First-principles data

Hf2V2SiGe (Cmcm) by LAK (remark: doubtful: it includes the strain energy of another functional's geometry) => ΔE_f -0.67 eV atom⁻¹
In4Nb2VPO16 (Imm2) by DFT (PBEsol) => ΔE_f -2.14 eV atom⁻¹
YRhGe (Pnma) by r2SCAN+SOC (remark: doubtful: it includes the strain energy of another functional's geometry) => ΔE_f -1.06 eV atom⁻¹
V2NiPt3Si6 (Fmm2) by r2SCAN meta-GGA => ΔE_f -0.44 eV atom⁻¹
MoSeTe (Imm2) by r2SCAN+rVV10+SOC (remark: doubtful: it includes the strain energy of another functional's geometry) => ΔE_f -0.51 eV atom⁻¹
BaSrSbI (R3m) by r2SCAN meta-GGA => ΔE_f -1.69 eV atom⁻¹
WPd9Zn2 (P4/mmm) by vdW-DF-cx (remark: doubtful: it includes the strain energy of another functional's geometry) => ΔE_f -0.27 eV atom⁻¹
Zr3IrNi2Zn3 (P-62m) by DFT-LDA (remark: doubtful: it includes the strain energy of another functional's geometry) => ΔE_f -0.46 eV atom⁻¹
PdCoNiRhO6 (R3) by r2SCAN meta-GGA (remark: doubtful: two programs disagree under PBEsol) => ΔE_f -0.98 eV atom⁻¹
Nb2VS6 (Cm) by DFT (PBEsol) (remark: doubtful: it includes the strain energy of another functional's geometry) => ΔE_f -1.10 eV atom⁻¹
In3Ga3P2As4 (C222) by DFT (PBEsol) => ΔE_f -0.25 eV atom⁻¹
SnGe3 (C2) by r2SCAN meta-GGA => ΔE_f 0.04 eV atom⁻¹
RhCo (P3m1) by HSE06 hybrid DFT (remark: doubtful) => ΔE_f -0.11 eV atom⁻¹
Ti4Al5 (I4/mmm) by r2SCAN meta-GGA => ΔE_f -0.40 eV atom⁻¹
GaAl4AsSb4 (Imm2) by r2SCAN+SOC (remark: doubtful: it includes the strain energy of another functional's geometry) => ΔE_f -0.30 eV atom⁻¹
MgCd3HgSeTe4 (Cm) by HSE06 hybrid DFT => ΔE_f -0.64 eV atom⁻¹